At the r2SCAN on HSE06 geometries level, a nearest-neighbor Ti_Hf–Ba_Hf pair in baddeleyite-type hafnium oxide (charge -1, spin 1/2, about C1 symmetry, nucleus: Ba with 8 O at 2.37 to 3.14 Å, part of the defect, 4.39 Å from the atom with the most spin) (remark: this charge is never the stable one) shows a quadrupole coupling eQVzz/h of ¹³⁷Ba of -118 MHz and a net spin on the atom (in its Voronoi cell) of 0.013 electrons.